gaseous SiI3OCH(CH2N(CH3)2)(CH3), 10 Pa in 100 Pa of N2; unimolecular rate theory on ωB97M-V//PBE0-D3(BJ) (remark: this method missed its lab check on main-group rates; faster routes may be missing); log k upper limit (base 10, k in s⁻¹) for total one-step unimolecular decomposition at 100 °C -16.9; log k upper limit (base 10, k in s⁻¹) for total one-step unimolecular decomposition at 200 °C -10.1; log k upper limit (base 10, k in s⁻¹) for total one-step unimolecular decomposition at 300 °C -5.5; log k upper limit (base 10, k in s⁻¹) for total one-step unimolecular decomposition at 400 °C -2.2; lower bound on the temperature at which the total one-step unimolecular decomposition rate reaches 0.01 s⁻¹ 405 °C
gaseous WOI3, 10 Pa in a N₂ background of 100 Pa; unimolecular rate theory on PBE0-D3(BJ) (remark: the same calculation in ωB97M-V missed its lab check on main-group rates); log k upper limit (base 10, k in s⁻¹) for total one-step unimolecular decomposition at 100 °C -17.8; log k upper limit (base 10, k in s⁻¹) for total one-step unimolecular decomposition at 200 °C -11.1; log k upper limit (base 10, k in s⁻¹) for total one-step unimolecular decomposition at 300 °C -6.9; log k upper limit (base 10, k in s⁻¹) for total one-step unimolecular decomposition at 400 °C -4.1; lower bound on the temperature at which the total one-step unimolecular decomposition rate reaches 0.01 s⁻¹ 505 °C
gaseous Rh(cod)Cp, 10 Pa in 100 Pa of N2, cod: 1,5-cyclooctadiene; unimolecular rate theory on PBE0-D3(BJ) (remark: the same calculation in ωB97M-V missed its lab check on main-group rates; faster routes may be missing; the fastest channel needs a change of spin, so may be far slower); log k upper limit (base 10, k in s⁻¹) for total one-step unimolecular decomposition at 100 °C -29.1; log k upper limit (base 10, k in s⁻¹) for total one-step unimolecular decomposition at 200 °C -18.7; log k upper limit (base 10, k in s⁻¹) for total one-step unimolecular decomposition at 300 °C -11.9; log k upper limit (base 10, k in s⁻¹) for total one-step unimolecular decomposition at 400 °C -7.1; lower bound on the temperature at which the total one-step unimolecular decomposition rate reaches 0.01 s⁻¹ 555 °C
gaseous cyclo[C(CH3)(SiCl3)CHCHCHCH], 10 Pa in a N₂ background of 100 Pa; unimolecular rate theory on ωB97M-V//PBE0-D3(BJ) (remark: this method missed its lab check on main-group rates; faster routes may be missing); log k upper limit (base 10, k in s⁻¹) for total one-step unimolecular decomposition at 100 °C -21.6; log k upper limit (base 10, k in s⁻¹) for total one-step unimolecular decomposition at 200 °C -12.7; log k upper limit (base 10, k in s⁻¹) for total one-step unimolecular decomposition at 300 °C -6.9; log k upper limit (base 10, k in s⁻¹) for total one-step unimolecular decomposition at 400 °C -2.9; lower bound on the temperature at which the total one-step unimolecular decomposition rate reaches 0.01 s⁻¹ 425 °C
gaseous Ni(EtCp)2, 10 Pa in a N₂ background of 100 Pa; unimolecular rate theory on PBE0-D3(BJ) (remark: the same calculation in ωB97M-V missed its lab check on main-group rates); log k upper limit (base 10, k in s⁻¹) for total one-step unimolecular decomposition at 100 °C -18.2; log k upper limit (base 10, k in s⁻¹) for total one-step unimolecular decomposition at 200 °C -11.4; log k upper limit (base 10, k in s⁻¹) for total one-step unimolecular decomposition at 300 °C -7.0; log k upper limit (base 10, k in s⁻¹) for total one-step unimolecular decomposition at 400 °C -3.7; lower bound on the temperature at which the total one-step unimolecular decomposition rate reaches 0.01 s⁻¹ 460 °C
gaseous CH3CH(CH3)CH3, 10 Pa in a N₂ background of 100 Pa; unimolecular rate theory on ωB97M-V//PBE0-D3(BJ) (remark: this method missed its lab check on main-group rates; faster routes may be missing); log k upper limit (base 10, k in s⁻¹) for total one-step unimolecular decomposition at 100 °C -31.5; log k upper limit (base 10, k in s⁻¹) for total one-step unimolecular decomposition at 200 °C -20.7; log k upper limit (base 10, k in s⁻¹) for total one-step unimolecular decomposition at 300 °C -13.6; log k upper limit (base 10, k in s⁻¹) for total one-step unimolecular decomposition at 400 °C -8.6; lower bound on the temperature at which the total one-step unimolecular decomposition rate reaches 0.01 s⁻¹ 605 °C
gaseous AlFI2, 10 Pa in a N₂ background of 100 Pa; unimolecular rate theory on CCSD(T)//PBE0-D3(BJ) (remark: the same calculation in ωB97M-V missed its lab check on main-group rates); log k upper limit (base 10, k in s⁻¹) for total one-step unimolecular decomposition at 100 °C -32.3; log k upper limit (base 10, k in s⁻¹) for total one-step unimolecular decomposition at 200 °C -22.9; log k upper limit (base 10, k in s⁻¹) for total one-step unimolecular decomposition at 300 °C -16.9; log k upper limit (base 10, k in s⁻¹) for total one-step unimolecular decomposition at 400 °C -12.7
gaseous Ru(CH3)Cp(CO)2, 10 Pa in a N₂ background of 100 Pa; unimolecular rate theory on ωB97M-V//PBE0-D3(BJ) (remark: this method missed its lab check on main-group rates); log k upper limit (base 10, k in s⁻¹) for total one-step unimolecular decomposition at 100 °C -8.3; log k upper limit (base 10, k in s⁻¹) for total one-step unimolecular decomposition at 200 °C -2.6; log k upper limit (base 10, k in s⁻¹) for total one-step unimolecular decomposition at 300 °C 1.1; log k upper limit (base 10, k in s⁻¹) for total one-step unimolecular decomposition at 400 °C 3.6; lower bound on the temperature at which the total one-step unimolecular decomposition rate reaches 0.01 s⁻¹ 215 °C
gaseous AlBrI2, 10 Pa in 100 Pa of N2; unimolecular rate theory on ωB97M-V//PBE0-D3(BJ) (remark: this method missed its lab check on main-group rates); log k upper limit (base 10, k in s⁻¹) for total one-step unimolecular decomposition at 100 °C -30.4; log k upper limit (base 10, k in s⁻¹) for total one-step unimolecular decomposition at 200 °C -21.4; log k upper limit (base 10, k in s⁻¹) for total one-step unimolecular decomposition at 300 °C -15.6; log k upper limit (base 10, k in s⁻¹) for total one-step unimolecular decomposition at 400 °C -11.6
gaseous TiCl3, 10 Pa in 100 Pa of N2; unimolecular rate theory on ωB97M-V//PBE0-D3(BJ) (remark: this method missed its lab check on main-group rates); log k upper limit (base 10, k in s⁻¹) for total one-step unimolecular decomposition at 100 °C -44.9; log k upper limit (base 10, k in s⁻¹) for total one-step unimolecular decomposition at 200 °C -32.7; log k upper limit (base 10, k in s⁻¹) for total one-step unimolecular decomposition at 300 °C -24.8; log k upper limit (base 10, k in s⁻¹) for total one-step unimolecular decomposition at 400 °C -19.3
gaseous MoO2Br2, 10 Pa in 100 Pa of N2; unimolecular rate theory on ωB97M(2)//PBE0-D3(BJ) (remark: the same calculation in ωB97M-V missed its lab check on main-group rates); log k upper limit (base 10, k in s⁻¹) for total one-step unimolecular decomposition at 100 °C -32.9; log k upper limit (base 10, k in s⁻¹) for total one-step unimolecular decomposition at 200 °C -22.9; log k upper limit (base 10, k in s⁻¹) for total one-step unimolecular decomposition at 300 °C -16.5; log k upper limit (base 10, k in s⁻¹) for total one-step unimolecular decomposition at 400 °C -12.0
gaseous Al(N(CH3)2)2(hfac), 10 Pa in 100 Pa of N2, hfac: hexafluoroacetylacetonate; unimolecular rate theory on ωB97M(2)//PBE0-D3(BJ) (remark: the same calculation in ωB97M-V missed its lab check on main-group rates); log k upper limit (base 10, k in s⁻¹) for total one-step unimolecular decomposition at 100 °C -18.6; log k upper limit (base 10, k in s⁻¹) for total one-step unimolecular decomposition at 200 °C -11.9; log k upper limit (base 10, k in s⁻¹) for total one-step unimolecular decomposition at 300 °C -7.3; log k upper limit (base 10, k in s⁻¹) for total one-step unimolecular decomposition at 400 °C -3.5; lower bound on the temperature at which the total one-step unimolecular decomposition rate reaches 0.01 s⁻¹ 450 °C
gaseous OCHCHCO, 10 Pa in a N₂ background of 100 Pa; unimolecular rate theory on PBE0-D3(BJ) (remark: the same calculation in ωB97M-V missed its lab check on main-group rates; faster routes may be missing; the fastest channel needs a change of spin, so may be far slower; a species has a lower, rearranged form); log k upper limit (base 10, k in s⁻¹) for total one-step unimolecular decomposition at 100 °C -30.3; log k upper limit (base 10, k in s⁻¹) for total one-step unimolecular decomposition at 200 °C -20.5; log k upper limit (base 10, k in s⁻¹) for total one-step unimolecular decomposition at 300 °C -14.2; log k upper limit (base 10, k in s⁻¹) for total one-step unimolecular decomposition at 400 °C -9.9; lower bound on the temperature at which the total one-step unimolecular decomposition rate reaches 0.01 s⁻¹ 735 °C
gaseous cyclo[C(CH2CH3)CH2CH2CH2CH2CH], 10 Pa in 100 Pa of N2; unimolecular rate theory on ωB97M(2)//PBE0-D3(BJ) (remark: the same calculation in ωB97M-V missed its lab check on main-group rates; faster routes may be missing); log k upper limit (base 10, k in s⁻¹) for total one-step unimolecular decomposition at 100 °C -24.2; log k upper limit (base 10, k in s⁻¹) for total one-step unimolecular decomposition at 200 °C -16.2; log k upper limit (base 10, k in s⁻¹) for total one-step unimolecular decomposition at 300 °C -10.3; log k upper limit (base 10, k in s⁻¹) for total one-step unimolecular decomposition at 400 °C -6.0; lower bound on the temperature at which the total one-step unimolecular decomposition rate reaches 0.01 s⁻¹ 525 °C
gaseous Ru(Me-amd)2(CO)2, 10 Pa in 100 Pa of N2, Me-amd: N,N'-dimethylacetamidinate; unimolecular rate theory on PBE0-D3(BJ) (remark: the same calculation in ωB97M-V missed its lab check on main-group rates); log k upper limit (base 10, k in s⁻¹) for total one-step unimolecular decomposition at 100 °C -6.9; log k upper limit (base 10, k in s⁻¹) for total one-step unimolecular decomposition at 200 °C -1.3; log k upper limit (base 10, k in s⁻¹) for total one-step unimolecular decomposition at 300 °C 2.1; log k upper limit (base 10, k in s⁻¹) for total one-step unimolecular decomposition at 400 °C 4.5; lower bound on the temperature at which the total one-step unimolecular decomposition rate reaches 0.01 s⁻¹ 185 °C
gaseous CH3CHNC(CH3)NC(CH2)CH3, 10 Pa in a N₂ background of 100 Pa; unimolecular rate theory on r2SCAN-D4//PBE0-D3(BJ) (remark: the same calculation in ωB97M-V missed its lab check on main-group rates; faster routes may be missing); log k upper limit (base 10, k in s⁻¹) for total one-step unimolecular decomposition at 100 °C -20.6; log k upper limit (base 10, k in s⁻¹) for total one-step unimolecular decomposition at 200 °C -12.1; log k upper limit (base 10, k in s⁻¹) for total one-step unimolecular decomposition at 300 °C -6.6; log k upper limit (base 10, k in s⁻¹) for total one-step unimolecular decomposition at 400 °C -2.7; lower bound on the temperature at which the total one-step unimolecular decomposition rate reaches 0.01 s⁻¹ 425 °C
gaseous TaCl4, 10 Pa in a N₂ background of 100 Pa; unimolecular rate theory on ωB97M-V//PBE0-D3(BJ) (remark: this method missed its lab check on main-group rates; spin-contaminated; a ground state's spin is unsure); log k upper limit (base 10, k in s⁻¹) for total one-step unimolecular decomposition at 100 °C -42.0; log k upper limit (base 10, k in s⁻¹) for total one-step unimolecular decomposition at 200 °C -29.7; log k upper limit (base 10, k in s⁻¹) for total one-step unimolecular decomposition at 300 °C -21.8; log k upper limit (base 10, k in s⁻¹) for total one-step unimolecular decomposition at 400 °C -16.3
gaseous Al(C2H5)2(hfac), 10 Pa in 100 Pa of N2, hfac: hexafluoroacetylacetonate; unimolecular rate theory on r2SCAN-D4//PBE0-D3(BJ) (remark: the same calculation in ωB97M-V missed its lab check on main-group rates; faster routes may be missing); log k upper limit (base 10, k in s⁻¹) for total one-step unimolecular decomposition at 100 °C -9.5; log k upper limit (base 10, k in s⁻¹) for total one-step unimolecular decomposition at 200 °C -3.2; log k upper limit (base 10, k in s⁻¹) for total one-step unimolecular decomposition at 300 °C 0.9; log k upper limit (base 10, k in s⁻¹) for total one-step unimolecular decomposition at 400 °C 3.8; lower bound on the temperature at which the total one-step unimolecular decomposition rate reaches 0.01 s⁻¹ 225 °C
gaseous ZnCl2, 10 Pa in a N₂ background of 100 Pa; unimolecular rate theory on ωB97M(2)//PBE0-D3(BJ) (remark: the same calculation in ωB97M-V missed its lab check on main-group rates); log k upper limit (base 10, k in s⁻¹) for total one-step unimolecular decomposition at 100 °C -47.8; log k upper limit (base 10, k in s⁻¹) for total one-step unimolecular decomposition at 200 °C -35.4; log k upper limit (base 10, k in s⁻¹) for total one-step unimolecular decomposition at 300 °C -27.4; log k upper limit (base 10, k in s⁻¹) for total one-step unimolecular decomposition at 400 °C -21.8
gaseous MoCp(CO)2(NO), 10 Pa in 100 Pa of N2; unimolecular rate theory on r2SCAN-D4//PBE0-D3(BJ) (remark: the same calculation in ωB97M-V missed its lab check on main-group rates; a ground state's spin is unsure); log k upper limit (base 10, k in s⁻¹) for total one-step unimolecular decomposition at 100 °C -15.2; log k upper limit (base 10, k in s⁻¹) for total one-step unimolecular decomposition at 200 °C -8.1; log k upper limit (base 10, k in s⁻¹) for total one-step unimolecular decomposition at 300 °C -3.5; log k upper limit (base 10, k in s⁻¹) for total one-step unimolecular decomposition at 400 °C -0.3; lower bound on the temperature at which the total one-step unimolecular decomposition rate reaches 0.01 s⁻¹ 345 °C
gaseous MoO3, 10 Pa in 100 Pa of N2; unimolecular rate theory on PBE0-D3(BJ) (remark: the same calculation in ωB97M-V missed its lab check on main-group rates); log k upper limit (base 10, k in s⁻¹) for total one-step unimolecular decomposition at 100 °C -63.7; log k upper limit (base 10, k in s⁻¹) for total one-step unimolecular decomposition at 200 °C -47.4; log k upper limit (base 10, k in s⁻¹) for total one-step unimolecular decomposition at 300 °C -37.0; log k upper limit (base 10, k in s⁻¹) for total one-step unimolecular decomposition at 400 °C -29.6
gaseous RuOF4, 10 Pa in a N₂ background of 100 Pa; unimolecular rate theory on ωB97M-V//PBE0-D3(BJ) (remark: this method missed its lab check on main-group rates); log k upper limit (base 10, k in s⁻¹) for total one-step unimolecular decomposition at 100 °C -20.3; log k upper limit (base 10, k in s⁻¹) for total one-step unimolecular decomposition at 200 °C -12.8; log k upper limit (base 10, k in s⁻¹) for total one-step unimolecular decomposition at 300 °C -8.1; log k upper limit (base 10, k in s⁻¹) for total one-step unimolecular decomposition at 400 °C -4.8; lower bound on the temperature at which the total one-step unimolecular decomposition rate reaches 0.01 s⁻¹ 530 °C
gaseous Ir(C2H4)2Cp, 10 Pa in a N₂ background of 100 Pa; unimolecular rate theory on ωB97M-V//PBE0-D3(BJ) (remark: this method missed its lab check on main-group rates); log k upper limit (base 10, k in s⁻¹) for total one-step unimolecular decomposition at 100 °C -9.6; log k upper limit (base 10, k in s⁻¹) for total one-step unimolecular decomposition at 200 °C -3.6; log k upper limit (base 10, k in s⁻¹) for total one-step unimolecular decomposition at 300 °C 0.3; log k upper limit (base 10, k in s⁻¹) for total one-step unimolecular decomposition at 400 °C 2.9; lower bound on the temperature at which the total one-step unimolecular decomposition rate reaches 0.01 s⁻¹ 235 °C
gaseous RuCl2(CO)3, 10 Pa in a N₂ background of 100 Pa; unimolecular rate theory on PBE0-D3(BJ) (remark: the same calculation in ωB97M-V missed its lab check on main-group rates; faster routes may be missing); log k upper limit (base 10, k in s⁻¹) for total one-step unimolecular decomposition at 100 °C 6.8; log k upper limit (base 10, k in s⁻¹) for total one-step unimolecular decomposition at 200 °C 6.9; log k upper limit (base 10, k in s⁻¹) for total one-step unimolecular decomposition at 300 °C 6.8; log k upper limit (base 10, k in s⁻¹) for total one-step unimolecular decomposition at 400 °C 6.4
gaseous WOF2, 10 Pa in a N₂ background of 100 Pa; unimolecular rate theory on r2SCAN-D4//PBE0-D3(BJ) (remark: the same calculation in ωB97M-V missed its lab check on main-group rates; the fastest channel needs a change of spin, so may be far slower); log k upper limit (base 10, k in s⁻¹) for total one-step unimolecular decomposition at 100 °C -67.4; log k upper limit (base 10, k in s⁻¹) for total one-step unimolecular decomposition at 200 °C -50.4; log k upper limit (base 10, k in s⁻¹) for total one-step unimolecular decomposition at 300 °C -39.3; log k upper limit (base 10, k in s⁻¹) for total one-step unimolecular decomposition at 400 °C -31.6
gaseous cyclo[C(CH2CH3)CH2CH2CH2CH], 10 Pa in a N₂ background of 100 Pa; unimolecular rate theory on PBE0-D3(BJ) (remark: the same calculation in ωB97M-V missed its lab check on main-group rates; faster routes may be missing); log k upper limit (base 10, k in s⁻¹) for total one-step unimolecular decomposition at 100 °C -20.3; log k upper limit (base 10, k in s⁻¹) for total one-step unimolecular decomposition at 200 °C -13.2; log k upper limit (base 10, k in s⁻¹) for total one-step unimolecular decomposition at 300 °C -8.4; log k upper limit (base 10, k in s⁻¹) for total one-step unimolecular decomposition at 400 °C -4.5; lower bound on the temperature at which the total one-step unimolecular decomposition rate reaches 0.01 s⁻¹ 480 °C
gaseous Pt(MeCp)(CH3)3, 10 Pa in a N₂ background of 100 Pa; unimolecular rate theory on ωB97M-V//PBE0-D3(BJ) (remark: this method missed its lab check on main-group rates; faster routes may be missing); log k upper limit (base 10, k in s⁻¹) for total one-step unimolecular decomposition at 100 °C -11.4; log k upper limit (base 10, k in s⁻¹) for total one-step unimolecular decomposition at 200 °C -5.0; log k upper limit (base 10, k in s⁻¹) for total one-step unimolecular decomposition at 300 °C -0.8; log k upper limit (base 10, k in s⁻¹) for total one-step unimolecular decomposition at 400 °C 2.1; lower bound on the temperature at which the total one-step unimolecular decomposition rate reaches 0.01 s⁻¹ 265 °C
gaseous Ti(C6H6)2, 10 Pa in 100 Pa of N2; unimolecular rate theory on ωB97M-V//PBE0-D3(BJ) (remark: this method missed its lab check on main-group rates; the fastest channel needs a change of spin, so may be far slower; unsure, as CCSD(T) disagrees; a ground state's spin is unsure); log k upper limit (base 10, k in s⁻¹) for total one-step unimolecular decomposition at 100 °C -19.1; log k upper limit (base 10, k in s⁻¹) for total one-step unimolecular decomposition at 200 °C -10.7; log k upper limit (base 10, k in s⁻¹) for total one-step unimolecular decomposition at 300 °C -5.3; log k upper limit (base 10, k in s⁻¹) for total one-step unimolecular decomposition at 400 °C -1.5; lower bound on the temperature at which the total one-step unimolecular decomposition rate reaches 0.01 s⁻¹ 385 °C
gaseous CH3CCH, 10 Pa in a N₂ background of 100 Pa; unimolecular rate theory on CCSD(T)//PBE0-D3(BJ) (remark: the same calculation in ωB97M-V missed its lab check on main-group rates; faster routes may be missing); log k upper limit (base 10, k in s⁻¹) for total one-step unimolecular decomposition at 100 °C -36.7; log k upper limit (base 10, k in s⁻¹) for total one-step unimolecular decomposition at 200 °C -25.5; log k upper limit (base 10, k in s⁻¹) for total one-step unimolecular decomposition at 300 °C -18.3; log k upper limit (base 10, k in s⁻¹) for total one-step unimolecular decomposition at 400 °C -13.3
gaseous CH3NHCN, 10 Pa in a N₂ background of 100 Pa; unimolecular rate theory on ωB97M-V//PBE0-D3(BJ) (remark: this method missed its lab check on main-group rates; faster routes may be missing); log k upper limit (base 10, k in s⁻¹) for total one-step unimolecular decomposition at 100 °C -27.0; log k upper limit (base 10, k in s⁻¹) for total one-step unimolecular decomposition at 200 °C -17.8; log k upper limit (base 10, k in s⁻¹) for total one-step unimolecular decomposition at 300 °C -11.9; log k upper limit (base 10, k in s⁻¹) for total one-step unimolecular decomposition at 400 °C -7.9; lower bound on the temperature at which the total one-step unimolecular decomposition rate reaches 0.01 s⁻¹ 650 °C
gaseous RuOF, 10 Pa in a N₂ background of 100 Pa; unimolecular rate theory on ωB97M-V//PBE0-D3(BJ) (remark: this method missed its lab check on main-group rates; the fastest channel needs a change of spin, so may be far slower; a ground state's spin is unsure; spin-orbit coupling is treated only roughly); log k upper limit (base 10, k in s⁻¹) for total one-step unimolecular decomposition at 100 °C -55.2; log k upper limit (base 10, k in s⁻¹) for total one-step unimolecular decomposition at 200 °C -41.5; log k upper limit (base 10, k in s⁻¹) for total one-step unimolecular decomposition at 300 °C -32.6; log k upper limit (base 10, k in s⁻¹) for total one-step unimolecular decomposition at 400 °C -26.4
gaseous Ru(C6H6)(tmm), 10 Pa in 100 Pa of N2, tmm: trimethylenemethane; unimolecular rate theory on PBE0-D3(BJ) (remark: the same calculation in ωB97M-V missed its lab check on main-group rates); log k upper limit (base 10, k in s⁻¹) for total one-step unimolecular decomposition at 100 °C -20.7; log k upper limit (base 10, k in s⁻¹) for total one-step unimolecular decomposition at 200 °C -12.4; log k upper limit (base 10, k in s⁻¹) for total one-step unimolecular decomposition at 300 °C -7.0; log k upper limit (base 10, k in s⁻¹) for total one-step unimolecular decomposition at 400 °C -3.2; lower bound on the temperature at which the total one-step unimolecular decomposition rate reaches 0.01 s⁻¹ 440 °C